First-principles data

When Pt2AuAg3 in P-3m1 is calculated with r²SCAN, the cell volume per atom is 16.4 A^3/atom.
When a Nb substitutional on Sn in rock-salt SnSe (1 out of 16) is calculated with PBEsol (remark: doubtful: the moment doesn't fit the electron count, so bands are partly filled on this k-mesh), the net spin magnetization integrated over the cell is 1.631 Bohr magnetons and the maximum atom-resolved spin moment is 1.125 Bohr magnetons.